Simulation summary

r2SCAN predicts that Pb<sub>2</sub>AgK [Cmcm] has a shortest Ag–Pb bond length of 2.98 Å and a shortest K–Ag bond length of 3.39 Å. r2SCAN gives ZnIrRhNb [F-43m] a Re ε<sub>r</sub> at 633 nm wavelength of 16 and an Im(ε) at 633 nm of 23. r2SCAN gives Ag<sub>3</sub>Ca<sub>2</sub>AsO<sub>6</sub> [C2/m] a number of electrons in occupied 4d states per Ag atom of 9.7, a mean energy of the filled silver 4d states measured from the valence band edge of -3.13 eV, a number of electrons in occupied 4s states per As atom of 0.7, a mean energy of the filled arsenic 4s states measured from the valence band edge of -9.86 eV, a number of electrons in occupied 4p states per As atom of 1.1 and a mean energy of the filled arsenic 4p states measured from the valence band edge of -6.03 eV. r²SCAN+rVV10 predicts that ordered In<sub>0.5</sub>Ga<sub>0.5</sub>As [I-42d] has a m<sub>e</sub>* (∥ ab) of 0.039 m0 and an electron effective mass m<sub>e</sub>* along the c direction of 0.038 m0. r2SCAN gives Zn<sub>3</sub>Pd<sub>4</sub>Si [I4/mmm] a 11 component of the elastic stiffness tensor in Voigt notation of 235 GPa, a 12 component of the elastic stiffness tensor in Voigt notation of 108 GPa, a 13 component of the elastic stiffness tensor in Voigt notation of 160 GPa, a 33 component of the elastic stiffness tensor in Voigt notation of 166 GPa, a 44 component of the elastic stiffness tensor in Voigt notation of 76.5 GPa and a 66 component of the elastic stiffness tensor in Voigt notation of 9.7 GPa. r²SCAN+rVV10 gives La6PtSb2 [P-62m] a number of electrons in occupied 5d states per La atom of 2.2, a centroid of the occupied La 5d PDOS (E<sub>F</sub> = 0) of -1.64 eV, a number of electrons in occupied 4f states per La atom of 0.1, a centroid of the occupied La 4f PDOS (E<sub>F</sub> = 0) of -1.44 eV, a number of electrons in occupied 5d states per Pt atom of 8.8 and a centroid of the occupied Pt 5d PDOS (E<sub>F</sub> = 0) of -3.56 eV. r2SCAN gives AgY<sub>4</sub>Se<sub>3</sub> [Cmmm] a worst-axis resistivity scaling figure of merit ρ<sub>0</sub> × λ of 23.4 ×10⁻¹⁶ Ω m². r2SCAN gives AuNb<sub>4</sub>C<sub>2</sub>S [P-6m2] an atomic volume of 14.4 Å3/atom. r²SCAN+rVV10 gives CrY<sub>2</sub>Rb<sub>3</sub>Se<sub>6</sub> [C2/m] a magnetic moment on the chromium atom of 3.02 Bohr magnetons. r²SCAN+rVV10 predicts that ZrAt<sub>2</sub>Br [Cmcm] has a N(E<sub>F</sub>) of 0.25 per eV per atom. r2SCAN gives Bi<sub>2</sub>Pt<sub>3</sub>Te<sub>2</sub> [C2/m] an unscreened Drude plasma frequency ħω_p of 4.42 eV, a smallest principal Drude plasma energy ħω_p of 3.50 eV, a lowest bulk plasmon energy of 15.91 eV, a plasmonic quality factor −ε<sub>1</sub>/ε<sub>2</sub> at 633 nm of 0.35, an absorptance averaged over the solar spectrum in the opaque limit of 36 % and a daylight transmittance of a 10 nm film of 23 %. r2SCAN predicts that CoPtP [F-43m] has a N(E<sub>F</sub>) of 0.33 per eV per atom. r2SCAN gives NbOF<sub>3</sub> [P2<sub>1</sub>2<sub>1</sub>2<sub>1</sub>] a formation energy of -3.26 eV/atom. r2SCAN gives the 99Ru Mössbauer spectrum of EuRu(PO4)2 [C2/m] a Ru isomer shift δ (vs. Ru metal) of -0.50 mm/s, a Ru quadrupole interaction eQV_zz of -1.06 mm/s, a Ru-site V<sub>zz</sub> of -13.6 ×10²¹ V/m² and a Ru-site field-gradient asymmetry parameter of 0.07. r2SCAN gives Ba2Pt4Sn3As [P-4m2] a number of electrons in occupied 5p states per Ba atom of 6.0, a centroid of the occupied Ba 5p PDOS (E<sub>F</sub> = 0) of -13.45 eV, a number of electrons in occupied 5d states per Pt atom of 9.1, a centroid of the occupied Pt 5d PDOS (E<sub>F</sub> = 0) of -3.30 eV, a number of electrons in occupied 5s states per Sn atom of 1.6 and a centroid of the occupied Sn 5s PDOS (E<sub>F</sub> = 0) of -7.61 eV. r2SCAN gives ZnAu<sub>2</sub>AgSr [I-4m2] a colour parameter L* of 85, a redness (a*) of 1, a CIELAB b* of 1 and a C*<sub>ab</sub> of 1. r2SCAN gives Mo<sub>3</sub>W<sub>4</sub>V<sub>4</sub> [C2/m] a plasma frequency of 5.93 eV, an RMS Fermi velocity of 6.33 ×10⁵ m/s, a ρλ of 9.58 ×10⁻¹⁶ Ω m², a smallest intraband plasma frequency of 5.25 eV, an ω<sub>p</sub>,max of 6.90 eV and a best-axis ρλ of 7.35 ×10⁻¹⁶ Ω m². r²SCAN+rVV10 shifted to the HSE06 gap gives C<sub>8</sub>H<sub>12</sub>CuN<sub>18</sub>O<sub>6</sub> [P-1] an E<sub>onset</sub> (direct absorption, α = 1/μm) of 5.72 eV, a calculated E<sub>onset</sub> − E<sub>g</sub> of 1.64 eV, an E<sub>onset</sub> (direct absorption, α = 10/μm) of 6.56 eV, a direct absorption coefficient at 589 nm of 0.00 per μm and an ideal solar conversion efficiency of a 0.5 micron thick PV cell without phonon-assisted absorption of 0.0 %. r²SCAN+U predicts that Rb2KNpF6 [P21/c] has a shortest Np–F bond length of 2.31 Å, a shortest K–F bond length of 2.62 Å and a shortest Rb–F bond length of 2.79 Å. r2SCAN gives Bi<sub>2</sub>SrB<sub>4</sub>O<sub>10</sub> [P-1] a 44 component of the elastic stiffness tensor in Voigt notation of 27.6 GPa, a 55 component of the elastic stiffness tensor in Voigt notation of 59.2 GPa, a 66 component of the elastic stiffness tensor in Voigt notation of 27.2 GPa, a 14 component of the elastic stiffness tensor in Voigt notation of 5.3 GPa, a 15 component of the elastic stiffness tensor in Voigt notation of 0.6 GPa and a 16 component of the elastic stiffness tensor in Voigt notation of 2.6 GPa. r²SCAN+rVV10 predicts that PdCs<sub>2</sub>Se<sub>8</sub> [I4<sub>1</sub>/acd] has an energy above hull (E<sub>hull</sub>) of 0.0 meV/atom, an energy of cohesion of 3.09 eV/atom and a mass per unit volume of 4.62 g/cm^3. r2SCAN predicts that GaSc<sub>4</sub>N<sub>2</sub>S [P-6m2] has a formation energy of -1.72 eV/atom. r2SCAN gives Ga<sub>4</sub>Cu<sub>3</sub>Ca [P4/mmm] a volume-specific absorption cross-section σ<sub>abs</sub>/V of a small sphere in H₂O (400–700 nm) of 17 μm²/μm³ and a volume-specific absorption cross-section σ<sub>abs</sub>/V of a small sphere in H₂O (700–1350 nm) of 2.5 μm²/μm³. r2SCAN gives PdRu<sub>2</sub>Y<sub>3</sub> [P4/mmm] a 11 component of the elastic stiffness tensor in Voigt notation of 202 GPa, a 12 component of the elastic stiffness tensor in Voigt notation of 64.9 GPa, a 13 component of the elastic stiffness tensor in Voigt notation of 69.7 GPa, a 33 component of the elastic stiffness tensor in Voigt notation of 187 GPa, a 44 component of the elastic stiffness tensor in Voigt notation of 37.0 GPa and a 66 component of the elastic stiffness tensor in Voigt notation of 39.5 GPa.